According to RPBE//r2SCAN+rVV10, the reaction RuO4 → RuO3* + O* (dissociative adsorption) on bare Cu(111) facet (slab model with a 0.88 nm² lateral cell) (remark: not checked against measurements) has an adsorption energy before reaction (negative if bound) of -0.97 eV and a reaction energy (from the separated reactants to the product, at the best site found) of -0.56 eV. At the RPBE//r2SCAN+rVV10 level, the reaction AsH3(g) → AsH2* + H* (dissociative adsorption) at the two atoms of one dimer (bare Si and bare Si) on clean strained-Si (001) surface (2×1, −3.0% in-plane strain) (slab model with a 2.22 nm² lateral cell) (remark: not checked against measurements) shows an adsorption energy before reaction (negative if bound) of -0.40 eV and a reaction energy (from the separated reactants to the product) of -1.77 eV. At the ωB97M-V//r2SCAN+rVV10 with a CCSD(T) cluster correction level, the reaction SiH2(g) + H* → SiH3* (insertion in a surface bond) at a surface C atom at a step's edge on H-covered 4H-SiC(0001) with bilayer steps (2.62 nm² cell) (remark: not checked against measurements; a structure isn't fully relaxed) shows an adsorption energy before reaction (negative if bound) of -0.24 eV and a reaction energy (from the separated reactants to the product) of -2.27 eV. According to rev-vdW-DF2//r2SCAN+rVV10, the etch step (*NH)3SiF + HCl(g) → (*NH)2SiClF + *NH2 (HCl breaking the Si-N back bond; NH in place of three of the site's O neighbours) on α-cristobalite SiO2(101) with 4.9 single silanols per nm² (1.63 nm² cell) (remark: not checked against measurements) has an adsorption energy before reaction (negative if bound) of -0.47 eV, a reaction energy (from the separated reactants to the product) of 0.24 eV and a reaction energy (from the separated reactants to the product, at the best site found) of -0.13 eV. According to rev-vdW-DF2//r2SCAN+rVV10, the reaction GeH4(g) → GeH3* + H* (dissociative adsorption; GeH3 goes to the Ge atom and H to the Si atom) at the two atoms of one dimer (bare Si and bare Ge) on Si(001)-(2×1) with all other surface sites capped by H (slab model with a 2.36 nm² lateral cell) (remark: not checked against measurements) has an adsorption energy before reaction (negative if bound) of -0.36 eV and a reaction energy (from the separated reactants to the product) of -1.99 eV. At the RPBE//r2SCAN+rVV10 level, the etch step *Hf + *OH + HCl(g) → *Hf-Cl + H2O(g) (HCl turning OH into H2O) on hydroxylated monoclinic HfO2(001), with 7.6 bridging OH per nm² (1.06 nm² cell) (remark: not checked against measurements) shows an adsorption energy before reaction (negative if bound) of 0.09 eV and a reaction energy (from the separated reactants to the separated products) of 0.12 eV. At the rev-vdW-DF2//r2SCAN+rVV10 level, the reaction O-SiH3* + H2O → O-SiH2(OH)* + H2 (co-reactant's ligand exchange; following O-H* + SiH3(NiPr2) → O-SiH3* + HNiPr2; the grafted Si is bonded to one O of the surface) on amorphous InGaZnO₄ surface with an OH density of 6.9 nm⁻² (slab model with a 1.16 nm² lateral cell) (remark: not checked against measurements; one patch of a glass that a learned potential made) shows an adsorption energy before reaction (negative if bound) of -0.91 eV, a reaction energy (from the separated reactants to the separated products) of -1.07 eV, a reaction energy (from the separated reactants to the separated products, at the best site found) of -1.27 eV, a reaction energy (from the separated reactants to the adsorbed products, before desorption) of -1.12 eV and a desorption energy of the gaseous product of 0.05 eV. According to RPBE//r2SCAN+rVV10, the reaction Ge2H6(g) → GeH3* + GeH3* (dissociative adsorption) at the two atoms of one dimer (bare Si and bare Si) on H-terminated Si₀.₇₅Ge₀.₂₅(001)-(2×1) apart from the reaction site, pseudomorphically strained to Si (−1.0%) (slab model with a 2.36 nm² lateral cell) (remark: not checked against measurements; one random arrangement of the alloy) has an adsorption energy before reaction (negative if bound) of 0.23 eV and a reaction energy (from the separated reactants to the product) of -1.81 eV.